DFT results

At the ωB97X-D3(BJ) level, gaseous ZrOI2 (name: diiodooxozirconium) shows a harmonic wavenumber of normal mode 1 of 6 in order of increasing frequency of 29 1/cm, a harmonic wavenumber of normal mode 2 of 6 in order of increasing frequency of 59 1/cm, a harmonic wavenumber of normal mode 3 of 6 in order of increasing frequency of 160 1/cm, a harmonic wavenumber of normal mode 4 of 6 in order of increasing frequency of 199 1/cm, a harmonic wavenumber of normal mode 5 of 6 in order of increasing frequency of 308 1/cm and a harmonic wavenumber of normal mode 6 of 6 in order of increasing frequency of 1012 1/cm.
According to transition-state theory on rev-vdW-DF2//r2SCAN+rVV10, the reaction O-Ta(NMe2)4* + H → O-Ta(NMe2)3* + HNMe2 (ligand's removal by a hydrogen atom; following O-H* + Ta(NMe2)5 → O-Ta(NMe2)4* + HNMe2; the grafted Ta is bonded to one O of the surface) on SiO2(101) surface (α-cristobalite) bearing 4.9 OH/nm² as single silanols (1.63 nm² cell) (remark: not checked against measurements; an electron probably moves on adsorption; the surface has already gained unpaired spins) has a log10 of the rate constant in s⁻¹ from the adsorbed state at 100 °C of 9.1, a log10 of the rate constant in s⁻¹ from the adsorbed state at 200 °C of 10.0, a log10 of the rate constant in s⁻¹ from the adsorbed state at 300 °C of 10.6 and a log10 of the rate constant in s⁻¹ from the adsorbed state at 400 °C of 11.0.
According to ωB97M-V//ωB97X-D3(BJ), the gas-phase bond fission of CHClBr2 yielding CHClBr + Br (remark: not checked against measurements) has a 0 K bond dissociation energy of 2.46 eV.
According to ωB97M-V/SMD//B3LYP-D4, Hf(OH)2F–OHf(OH)3 in an aqueous environment (before any attack on the bond shown by the dash) has a Wiberg bond order (WBO) of the hafnium–oxygen bond to the leaving group of 0.92, a charge of the central Hf in Knizia's intrinsic atomic orbital scheme of 1.92 e, a leaving O atom charge (IAO) of -0.86 e, a HOMO energy level (E_HOMO) of -11.003 eV and a lowest unoccupied MO energy (orbital may be spatially diffuse) of 0.509 eV.
According to r2SCAN+rVV10//rev-vdW-DF2, the formation of CHC* and an adsorbed hydrogen atom from C2H2* on silicon-terminated C49-type TiSi2(021) (Miller indices for a < c < b) (remark: not checked against measurements) has a reaction energy for separately adsorbed reactants and products of 0.15 eV.
According to PBEsol ΔSCF on HSE06 geometries, an O atom (bonded to 1 H at 1.01 Å and 2 Si at 1.76 to 1.77 Å; 3.2 Å from the defect's centre; 0.9 Å into the amorphous SiO2 from the interface at the Si face (0001) of 4H-SiC) at a regular C-C bond (charge +2; 1.2 Å into the 4H-SiC from the interface at the Si face (0001) of 4H-SiC) in a stack of model 4 of the polar SiO2/4H-SiC interfaces (remark: atoms' shifts narrowly missed their lab check; one small model of the interface; a bond of the stack has broken) has an O 1s core-level shift (CLS) referenced to the same atom in the defect-free cell of 3.23 eV, an O 1s binding-energy shift excluding final-state screening, vs. the same atom with no defect of 3.14 eV and an O 1s chemical shift due to final-state effects, relative to the same atom in the defect-free system of 0.09 eV.
At the harmonic transition-state theory on r2SCAN+rVV10//rev-vdW-DF2 level, the reaction CH3N(CH2)NH2* + O* → CH3N(CH)NH2* + OH* on Ru(0001) (remark: the same calculation in rev-vdW-DF2 missed its lab check on barriers) shows a log10(k_f/s⁻¹) at 200 °C, per site at unit coverages of -2.8, a log10(k_f/s⁻¹) at 300 °C, per site at unit coverages of 0.0, a log10(k_f/s⁻¹) at 400 °C, per site at unit coverages of 2.0 and a log10 of the reverse rate coefficient in s⁻¹ per surface site at 300 °C, for unit coverages of the reacting species of 4.6.
At the RPBE//rev-vdW-DF2 level, AlCl4 surface species on an Al3Ta(110) slab with aluminum termination (remark: the same calculation in rev-vdW-DF2 missed its lab check) shows a formation energy w.r.t. Al(s) + HCl(g) + H2(g) of -5.34 eV.
According to r2SCAN+rVV10, the band of the antisymmetric stretch of H bonded to two Ga (mixed with the symmetric stretch of H bonded to two Ga; one mode per cell) at the reacting site after the step H2O(g) → OH* + H* (at an adatom and the nearest rest atom (bare Ga and bare Ga)) on clean GaN(0001)-2×2 with Ga adatoms (1.0 nm² cell) (remark: not checked against measurements; the product may have lower forms) has an IR intensity per cell from the dynamic dipole normal to the surface of 11 km/mol.
At the PBE0-D3(BJ)//ωB97X-D3(BJ) level, the gas-phase electron-impact dissociative ionization e + ZrCl(NH2)2 → ZrCl(NH2)⁺ + NH2 + 2e (remark: not checked against measurements) shows a thermochemical threshold E_th(0 K) of 11.00 eV.
At the HSE06 on r2SCAN geometries level, an In atom (neighbours O at 2.10, 2.16, 2.21, 2.22, 2.25 and 2.34 Å; nearest metal Zn at 2.92 Å; 2.89 Å from the defect) at interstitial H (charge 0; as H on metal; nearest metals Zn at 1.7 Å, Ga at 2.5 Å, Ga at 2.8 Å, Ga at 2.9 Å and In at 2.9 Å) in amorphous In-Ga-Zn oxide (In:Ga:Zn = 1:2:1) (remark: a learned potential made the glass; this form is never the stable one in HSE06) shows a s-projected atomic spin population (PAW sphere) of -0.001 electrons, an on-site p spin magnetisation within the PAW radius of -0.002 electrons and a d-orbital spin population in the atom's PAW sphere of -0.001 electrons.
According to RPBE, B impurity at the Σ9 (114)[1-10] symmetric tilt grain boundary in face-centered cubic Rh (one solute atom per 1.23 nm²) (remark: only its sign in r2SCAN was checked against measurements; the fracture surfaces are metastable) has a Rice-Wang strengthening energy per solute atom (positive = strengthening, negative = embrittling), solute in its most stable site on either fracture surface of -0.48 eV.
According to r2SCAN+rVV10, Ga-substituted wurtzite Al0.75Sc0.25N (8.33% cation-site substitution) ((0001) film at -3% biaxial strain, one quasi-random Al32Sc12Ga4N48 cell) has a mean net Bader charge of Al of 2.50 e, a mean net Bader charge of Ga of 1.64 e, a mean net Bader charge of Sc of 1.87 e and a mean net Bader charge of N of -2.27 e.
According to HSE06-D3(BJ)//r2SCAN+rVV10 with a ωB97M-V cluster correction, the reaction SnH4(g) → SnH3* + H* (dissociative adsorption) at two bonded surface atoms (bare Si and bare Si) on otherwise H-passivated Si(110) surface (1.25 nm² cell) (remark: not checked against measurements) has a ΔE_ads before reaction (negative if bound) of -0.64 eV and a ΔE_rxn from the separated reactants to the product of -2.75 eV.
At the DD-r2SCAN level, the point defect C(Al) in AlN (in its lowest form at each charge) (remark: not checked against measurements) shows a lowest eigenvalue of the elastic dipole tensor in charge state 0 (positive for lattice expansion) of -14.3 eV, a median of the three elastic dipole tensor eigenvalues for the defect with charge 0 (positive when the crystal tends to expand) of -13.6 eV and a maximum eigenvalue of the elastic dipole tensor P_ij for q = 0 (positive = expansive) of 2.8 eV.
According to PBE0-D3(BJ)//ωB97X-D3(BJ), the gas-phase dissociative electron attachment e⁻ + TiMeCl → TiCl⁻ + CH3 (remark: not checked against measurements) has a thermochemical threshold E_th(0 K) of 1.67 eV.
According to r2SCAN+rVV10//rev-vdW-DF2, CH3CH(CH3)NCH2 adsorbed on Al/Co-terminated CoAl(110) (remark: the same calculation in rev-vdW-DF2 missed its lab check on binding energies; the slab's lower magnetic state isn't used) has an adsorption Gibbs free energy ΔG_ads(T, p) at T = 200 °C and p = 10 Pa, harmonic approximation of -1.08 eV, an adsorption Gibbs free energy ΔG_ads(T, p) at T = 300 °C and p = 10 Pa, harmonic approximation of -0.79 eV and an adsorption Gibbs free energy ΔG_ads(T, p) at T = 400 °C and p = 10 Pa, harmonic approximation of -0.50 eV.
At the CCSD(T)//PBE0-D3(BJ) level, the gas-phase reaction SnMe3(NiPr2) → SnHMe3 + iPrN=CMe2 (remark: not checked against measurements) shows a single-step enthalpy barrier at 298 K of 235.7 kJ/mol.
At the one-shot HSE06 on r2SCAN+rVV10 orbitals and geometries level, an unsupported (112) thin film of I41/amd anatase TiO2 with a thickness of 6 metal-atom layers (with 1 × (3 O replaced by 2 N) on each face per 29 Å² cell) (remark: not checked against measurements; one-shot gaps come out too wide in this compound; the k-mesh can miss a band edge) shows an electron affinity E_vac − E_C (bulk E_C, avg. of both faces) of 3.73 eV.
At the r2SCAN+rVV10 level, the reaction BuPO3H2 → O2P(OH)Bu* + H* (by O-H scission; BuPO3H2 = butylphosphonic acid) on disordered RuO2 layer on Ru(0001), with 3.8 OH per nm² (a model of ruthenium's native oxide) (1.57 nm² cell) (remark: this method missed its lab check on barriers; a lower path may exist; a lower, reacted state exists; a structure isn't fully relaxed; one patch of a glass that a learned potential made) shows an activation barrier from the adsorbed state of 0.31 eV.
At the LDA level, a single layer of SnS-type GeS (at +2% strain along the armchair axis with the other axis held, in a form with no polar shift, on the polar form's lattice) (remark: not checked against measurements) shows a total energy with respect to the polar structure of 125.58 meV per 4-atom cell.
At the HSE06 (partly with r2SCAN force constants) + T-matrix and Boltzmann transport level, substitutional vanadium in diamond (C) (charge -1, 2 unpaired electrons, no free-carrier scattering, 1e20 defects/cm³) (remark: the same calculation in r2SCAN missed its lab check on dopants that give free carriers; leaves out scattering by the defect's spin or reorientation; from a small supercell, whose images affect the defect strongly) shows a lattice thermal conductivity κ_L at room temperature for a boundary mean free path of 20 nm of 62.2 W/(m K), a lattice thermal conductivity κ_L at room temperature for a boundary mean free path of 100 nm of 163 W/(m K) and a lattice thermal conductivity κ_L at room temperature for a boundary mean free path of 1000 nm of 306 W/(m K).
According to RPBE, the point defect W(Al) in Al3Sc (#221) (remark: not checked against measurements) has a ΔE_f relative to the most stable W site (Al-rich limit set by E_f = 0 for a native defect) of 1.22 eV, a ΔE_f relative to the most stable W site (Sc-rich limit set by E_f = 0 for a native defect) of 0.00 eV and a formation energy above that of the most favorable W site, for chemical potentials at the middle of their allowed range of 0.00 eV.
At the HSE06 on r2SCAN geometries level, an O atom (bonded to 2 In, 1 Ga and 1 Zn at 2.03 to 2.24 Å) in amorphous In-Ga-Zn oxide (In:Ga:Zn = 3:2:1) (defect-free, quenched sample 2) (remark: such values missed their lab check; a learned potential made the glass) shows a C_Q(¹⁷O) of 3.17 MHz.
At the ωB97M-V//ωB97X-D3(BJ) level, the gas-phase dissociation AsH2I⁻ → AsHI + H⁻ (remark: not checked against measurements) shows an energy of dissociation at 0 K of 3.46 eV.
According to transition-state theory on rev-vdW-DF2//r2SCAN+rVV10, bis(ethylbenzene)molybdenum adsorbed on a full inhibitor layer of bis(dimethylamino)dimethylsilane (bound by SiMe2(NMe2)2 → SiC4H12N* + C2H6N*; 1.3 per nm²), less one molecule per cell, on W(110) (clean surface) (1.48 nm² cell, gas at 10 Pa) (remark: not checked against measurements; a structure isn't fully relaxed; crowded by its periodic images; with estimated vibrations) has a log10 of the equilibrium site occupancy (fraction of sites) by the intact molecule at 250 °C, neglecting reactions of 0.0.
At the PBE0-D3(BJ) level, gaseous GaMeCl2 shows a central-atom-to-ligand Ga-C distance of 1.930 Å, a central-atom-to-ligand Ga-Cl distance of 2.130 Å, an intrinsic atomic orbital partial charge on the central gallium of 0.88 e and a central-atom Ga charge from Bader charge analysis of 1.49 e.
At the r2SCAN+rVV10 level, one NH3 molecule in amorphous Si4O5N2 (at one cell's lowest site, centred 2.32 Å from the nearest atom of the undisturbed glass, closest contact N to Si 2.01 Å, at rest) (remark: a learned potential made the glass) shows a 7th highest guest harmonic frequency in the frozen-host approximation of 800 1/cm, a 8th highest guest harmonic frequency in the frozen-host approximation of 760 1/cm, a 9th highest guest harmonic frequency in the frozen-host approximation of 370 1/cm, a 10th highest guest harmonic frequency in the frozen-host approximation of 250 1/cm, a 11th highest guest harmonic frequency in the frozen-host approximation of 200 1/cm and a 12th highest guest harmonic frequency in the frozen-host approximation of 180 1/cm.
According to PBEsol on r2SCAN geometries, an Ru atom occupying an Zr site in amorphous Ru50Zr50 (mean over sites) (remark: not checked against measurements; a learned potential made the glass; only 1 site gave a value; sites were chosen for an easy hop of the host's atom) has a defect-pair binding energy with a neighbouring V_Zr (positive: attractive, negative: repulsive) of -0.10 eV and a barrier to jump into a neighbouring Zr vacancy of 0.72 eV.
According to r2SCAN+rVV10, polar orthorhombic ZrO2 (space group 29) with a cation-site Si fraction of 6.25% ((001) film at -3% biaxial strain, one quasi-random Zr30Si2O64 cell, uniform polarization reversal through the tetragonal structure) (remark: not checked against measurements; the tetragonal structure is distorted) has a polarisation switching barrier of 67.2 meV per formula unit, a ΔE(reversed − initial), same dopant site occupancy of 13.8 meV per formula unit and a spontaneous polarization P_s (half the switched charge along c) of 57.8 μC/cm².
According to RPBE, vacancy-trapped hydrogen in Ni (#225) (ferromagnetic, H next to 5 Ni) has a minimum H-Ni distance of 1.78 Å and a H–vacancy distance (vacancy on the nearest ideal Ni site) of 1.61 Å.
According to HISS, a Ga dangling bond (backed by three N) near the interface of Si3N4 on the polar faces of GaN (0.6 Å into the GaN from interface 1, the Ga face, (0001), of GaN against Si3N4, total charge 0, reaction: Ga-H + H′2 → Ga-H′ + HH′) (remark: one path at one site in one model; not checked against measurements) has a reactant-state energy measured from the neutral passivated site and a gas-phase H2 molecule at infinite separation of 0.82 eV, an E(TS) w.r.t. isolated passivated site (q = 0) + gas-phase H2 of 1.98 eV and a FS energy vs. lone neutral passivated center and H2(g) of 0.83 eV.